When aqueous [Hf(C4H4O6)(H2O)6]²⁺ (square antiprismatic, singlet, ligand bound by 1 alcohol O and 1 carboxyl O, protonated at alcohol O and carboxyl O; ligand, in any protonation state: L-tartrate) is calculated with B3LYP-D4/C-PCM with no outer waters, the maximum harmonic vibrational wavenumber is 3820 cm-1.
We ran B3LYP-D4/C-PCM with no outer waters on [CrO$_{3}$(O$_{2}$)]²⁻(aq) (tetrahedral, singlet, ligand bound by 1 O; ligand, in any protonation state: peroxide) and found that its maximum harmonic vibrational wavenumber is 956 cm-1.
We ran B3LYP-D4/C-PCM with no outer waters on the aqueous [Ru(NH$_{2}$OH)$_{2}$(H$_{2}$O)$_{4}$]³⁺ ion (octahedral, doublet, ligand bound by 1 O on N and 1 amine N, protonated at O on N and amine N; ligand, in any protonation state: hydroxylamine) and found that its maximum harmonic vibrational wavenumber is 3788 cm-1.
When [Pb(C$_{3}$H$_{4}$N$_{2}$)(H$_{2}$O)$_{4}$]²⁺ dissolved in water (roughly square pyramidal, singlet, ligand bound by 1 ring N, protonated at ring N; ligand, in any protonation state: pyrazole) is calculated with B3LYP-D4/C-PCM with no outer waters, the maximum harmonic vibrational wavenumber is 3843 cm-1.
We ran B3LYP-D4/C-PCM with no outer waters on aqueous [Ga(C3H4N2)2(H2O)4]³⁺ (octahedral, singlet, ligand bound by 2 ring N, protonated at ring N ×2; ligand, in any protonation state: pyrazole) and found that its maximum harmonic vibrational wavenumber is 3791 cm-1.
We ran B3LYP-D4/C-PCM with no outer waters on aqueous [Fe(H3SiO4)(OH)(H2O)4]⁺ (octahedral, sextet, ligand bound by 1 O, protonated at O ×3; ligand, in any protonation state: silicate) and found that its maximum harmonic vibrational wavenumber is 3818 cm-1.
When the monocation [VF$_{2}$(H$_{2}$O)$_{4}$]⁺ in water solution (S = 1 state in an octahedral environment) is calculated with B3LYP-D4/C-PCM with no outer waters, the maximum harmonic vibrational wavenumber is 3816 cm-1.
We ran B3LYP-D4/C-PCM with no outer waters on the aqueous [WO(HO$_{2}$)(H$_{2}$O$_{2}$)(O$_{2}$)(OH)] complex (roughly pentagonal bipyramidal, singlet, ligand bound by 3 O and 2 OH, protonated at O and coordinated O ×2; ligand, in any protonation state: peroxide) and found that its maximum harmonic vibrational wavenumber is 3777 cm-1.
When [SnF(OH)$_{3}$]²⁻(aq) (seesaw, S = 0) is calculated with B3LYP-D4/C-PCM with no outer waters, the maximum harmonic vibrational wavenumber is 3794 cm-1.
When the monocation [Ni(C$_{2}$HO$_{4}$)(H$_{2}$O)$_{5}$]⁺ in water solution (octahedral, triplet, ligand bound by 1 carboxyl O, protonated at carboxyl O; ligand, in any protonation state: oxalate) is calculated with B3LYP-D4/C-PCM with no outer waters, the maximum harmonic vibrational wavenumber is 3824 cm-1.
We ran B3LYP-D4/C-PCM with no outer waters on the aqueous [Ga(C$_{3}$H$_{2}$O$_{4}$)$_{2}$(H$_{2}$O)$_{2}$]⁻ ion (octahedral, singlet, ligand bound by 4 carboxyl O; ligand, in any protonation state: malonate) and found that its maximum harmonic vibrational wavenumber is 3806 cm-1.
When aqueous [Y(C2O4)(H2O)7]⁺ (tricapped trigonal prismatic, singlet, ligand bound by 2 carboxyl O; ligand, in any protonation state: oxalate) is calculated with B3LYP-D4/C-PCM with no outer waters, the maximum harmonic vibrational wavenumber is 3846 cm-1.
We ran B3LYP-D4/C-PCM with no outer waters on aqueous [RuF2(OH)4]²⁻ (octahedral, triplet) and found that its maximum harmonic vibrational wavenumber is 3768 cm-1.
When the aqueous [Pb(OH)$_{3}$]⁻ ion (distorted trigonal pyramidal, singlet) is calculated with B3LYP-D4/C-PCM with no outer waters, the maximum harmonic vibrational wavenumber is 3791 cm-1.
We ran B3LYP-D4/C-PCM with no outer waters on the aqueous [Cu(C$_{2}$H$_{6}$O$_{7}$P$_{2}$)(H$_{2}$O)$_{3}$] complex (square pyramidal, doublet, ligand bound by 2 phosphoryl O, protonated at alcohol O and phosphoryl O ×2; ligand, in any protonation state: 1-hydroxyethane-1,1-diphosphonate) and found that its maximum harmonic vibrational wavenumber is 3811 cm-1.
When aqueous [HfCl4(H2O)2] (octahedral, singlet) is calculated with B3LYP-D4/C-PCM with no outer waters, the maximum harmonic vibrational wavenumber is 3800 cm-1.
When the hydrated C$_{4}$H$_{5}$NO$_{4}$²⁻ ion in solution (singlet; ligand, in any protonation state: iminodiacetate) is calculated with B3LYP-D4/C-PCM with no outer waters, the maximum harmonic vibrational wavenumber is 3531 cm-1.
We ran B3LYP-D4/C-PCM with no outer waters on [Au(C$_{2}$O$_{4}$)(OH)]²⁻(aq) (linear, singlet, ligand bound by 1 carboxyl O; ligand, in any protonation state: oxalate) and found that its maximum harmonic vibrational wavenumber is 3784 cm-1.
When the aqueous [ReO$_{3}$Cl(OH)(H$_{2}$O)]⁻ ion (geometry: distorted octahedral, multiplicity: 1) is calculated with B3LYP-D4/C-PCM with no outer waters, the maximum harmonic vibrational wavenumber is 3817 cm-1.
When aqueous [AuI3]²⁻ (trigonal planar, singlet) is calculated with B3LYP-D4/C-PCM with no outer waters, the maximum harmonic vibrational wavenumber is 130 cm-1.
When the aqueous [MoOF$_{4}$(H$_{2}$O)]⁻ ion (distorted octahedral, S = 1/2) is calculated with B3LYP-D4/C-PCM with no outer waters, the maximum harmonic vibrational wavenumber is 3831 cm-1.
When aqueous [Al(C2O4)2(H2O)2]⁻ (octahedral, singlet, ligand bound by 4 carboxyl O; ligand, in any protonation state: oxalate) is calculated with B3LYP-D4/C-PCM with no outer waters, the maximum harmonic vibrational wavenumber is 3804 cm-1.
We ran B3LYP-D4/C-PCM with no outer waters on [TiO(C$_{4}$H$_{6}$O$_{6}$)(H$_{2}$O)$_{4}$]²⁺ dissolved in water (distorted octahedral, singlet, ligand bound by 1 carboxyl O, protonated at alcohol O ×2 and carboxyl O ×2; ligand, in any protonation state: L-tartrate) and found that its maximum harmonic vibrational wavenumber is 3805 cm-1.
We ran B3LYP-D4/C-PCM with no outer waters on aqueous [Ti(OH)3(H2O)3]⁺ (distorted octahedral, singlet) and found that its maximum harmonic vibrational wavenumber is 3826 cm-1.